Computed values

Within RPBE//rev-vdW-DF2, CH2 on C2H5-precovered Ru(0001) (5.9 C2H5/nm²) (cell cross-section 1.02 nm^2) (remark: the same calculation in rev-vdW-DF2 missed its lab check on clean surfaces; the layer rearranges into a higher form than its reference, and a lower one may exist) is found to have a formation energy (against CH4(g) and H2(g)) of 1.57 eV and a change in adsorption energy from the clean surface (positive if weaker) of 0.63 eV.
The etch step (*Ge)2GeBr2 + HF(g) → (*Ge)GeBr2F + *GeH (HF breaking the Ge-Ge back bond; once the site has reacted with 1 Br2) on (111) surface of germanium with one Br atop every top-layer Ge atom (1.25 nm^2 surface supercell) was studied in r²SCAN+rVV10 (remark: an adsorbed atom starts beneath the surface; includes the strain of a crowded layer; its electronic state is in doubt; other bonds change too; the path was followed in a higher electronic state), where its zero-point correction to the reaction energy (from the separated reactants to the product) equals -0.02 eV.